Task: estimate the r2SCAN meta-GGA result for Mg2PtGe (P63/mmc).
Answer: magnetic moment 0.00 μ_B/atom

Q: What does r2SCAN+rVV10 give for AgZnGaS3 (Cm)?
A: The magnetic moment is 0.00 μ_B/atom.

Task: estimate the r2SCAN+rVV10 result for KGa3Ge (I4mm).
Answer: magnetic moment 0.00 μ_B/atom

Task: estimate the r2SCAN+rVV10 result for MgH2Se2O8 (P21/c).
Answer: magnetic moment 0.00 μ_B/atom

Task: estimate the r2SCAN meta-GGA result for Gd4Ga2O9 (P21/c) (remark: the magnetic order is undecided).
Answer: magnetic moment 0.00 μ_B/atom

Task: estimate the r2SCAN+rVV10 result for zincblende GaP (F-43m).
Answer: magnetic moment 0.00 μ_B/atom

Q: What does r2SCAN meta-GGA give for V2GaN (P63/mmc)?
A: The magnetic moment is 0.00 μ_B/atom.

Task: estimate the r2SCAN meta-GGA result for Ti2VRh5 (Pbam) (remark: the magnetic order is undecided).
Answer: magnetic moment 0.01 μ_B/atom

Task: estimate the r2SCANh result for Zn8O2(AsO3)(BO3)2(OH)3 (C2).
Answer: magnetic moment 0.00 μ_B/atom

Q: What does DFT (PBEsol) give for ScGa (Cmcm)?
A: The magnetic moment is 0.00 μ_B/atom.

Task: estimate the r2SCAN meta-GGA result for TbPdGa (Pnma) (remark: 4f moments left out).
Answer: magnetic moment 0.00 μ_B/atom

Q: What does HSEsol give for Ba8Bi15PO48 (P312)?
A: The magnetic moment is 0.00 μ_B/atom.

Task: estimate the r2SCAN+rVV10 result for Ag2In2TeSe3 (C2).
Answer: magnetic moment 0.00 μ_B/atom

Q: What does r2SCAN meta-GGA give for Ag18NiN6Se5O18 (P3)?
A: The magnetic moment is 0.00 μ_B/atom.

Q: What does r2SCAN meta-GGA give for PrIO5 (C2/c) (remark: 4f moments left out)?
A: The magnetic moment is 0.00 μ_B/atom.

Task: estimate the r2SCAN meta-GGA result for Co2Pd3 (R-3m).
Answer: magnetic moment 1.00 μ_B/atom

Q: What does r2SCAN meta-GGA give for CeAu2In (Fm-3m) (remark: the magnetic order is undecided)?
A: The magnetic moment is 0.00 μ_B/atom.

Q: What does r2SCAN+rVV10 give for ZnSnF6 (R-3)?
A: The magnetic moment is 0.00 μ_B/atom.

Task: estimate the r2SCANh result for TaBe8Sn7As16 (I-4).
Answer: magnetic moment 0.03 μ_B/atom

Task: estimate the DFT (PBEsol) result for Sr2AlGe3 (Pnma).
Answer: magnetic moment 0.00 μ_B/atom

Q: What does HSE06 hybrid DFT give for BaAl2O(BO3)2 (R32)?
A: The magnetic moment is 0.00 μ_B/atom.

Q: What does r2SCANh give for Zn16VW7O32 (C2)?
A: The magnetic moment is 0.00 μ_B/atom.

Task: estimate the r2SCAN+rVV10 result for La4Pb2Bi (I-42d) (remark: the magnetic order is undecided).
Answer: magnetic moment 0.12 μ_B/atom

Q: What does DFT (PBEsol) give for VIn17Al18P36 (Pm) (remark: the magnetic order is undecided)?
A: The magnetic moment is 0.03 μ_B/atom.

Task: estimate the r2SCAN meta-GGA result for Pd2Zn5 (C2/c).
Answer: magnetic moment 0.00 μ_B/atom

Q: What does r2SCAN meta-GGA give for Ti4GaN2 (Cmcm)?
A: The magnetic moment is 0.00 μ_B/atom.

Q: What does r2SCAN meta-GGA give for V5GeSi2 (I4/mcm)?
A: The magnetic moment is 0.00 μ_B/atom.

Q: What does r2SCAN meta-GGA give for Cu2Si (P-62m)?
A: The magnetic moment is 0.00 μ_B/atom.

Task: estimate the r2SCAN meta-GGA result for LuNi5 (P6/mmm).
Answer: magnetic moment 0.33 μ_B/atom

Task: estimate the r2SCANh result for inverse spinel MgGa2O4 (Imma).
Answer: magnetic moment 0.00 μ_B/atom

Q: What does r2SCAN meta-GGA give for NaPd2 (Fd-3m)?
A: The magnetic moment is 0.00 μ_B/atom.

Task: estimate the r2SCAN meta-GGA result for BaPt3In2 (P6/mmm).
Answer: magnetic moment 0.00 μ_B/atom